Calculated properties

Calculations on the gas-phase ion-pair process e⁻ + ZrF<sub>3</sub>(OH) → ZrF<sub>3</sub>⁺ + OH⁻ + e⁻ with B2GP-PLYP-D3(BJ)//ωB97X-D3(BJ) (remark: not checked against measurements) yield a thermodynamic threshold energy at 0 K of 11.76 eV.
With transition-state theory on optB88-vdW//r²SCAN+rVV10 (no better than guessing on published processes), we obtain for the initial uptake of HfCl4 after the inhibitor (dimethylamino)trimethylsilane (100 Pa; a full layer wherever it stays) on bare Cu(111) versus amorphous InGaZnO4 with 6.9 OH per nm² (precursor at 10 Pa) (remark: r2SCAN+rVV10 missed its lab check on sticking probabilities; first steps on ideal surfaces, not a film's selectivity; one patch of a glass that a learned potential made; the limits are for a further step that takes 1 s or no time; the slab has a lower form; this approach missed its lab check on selectivity) a lower bound on the orders of magnitude by which uptake is faster on Cu(111) than on InGaZnO<sub>4</sub> at 150 °C of 10.4, a lower bound on the orders of magnitude by which uptake is faster on Cu(111) than on InGaZnO<sub>4</sub> at 250 °C of 6.5, a lower bound on the orders of magnitude by which uptake is faster on Cu(111) than on InGaZnO<sub>4</sub> at 350 °C of 3.8, an upper end of the range of log10(rate on Cu(111) / rate on InGaZnO<sub>4</sub>) for uptake at 150 °C of 24.3, an upper end of the range of log10(rate on Cu(111) / rate on InGaZnO<sub>4</sub>) for uptake at 250 °C of 20.8 and an upper end of the range of log10(rate on Cu(111) / rate on InGaZnO<sub>4</sub>) for uptake at 350 °C of 18.4.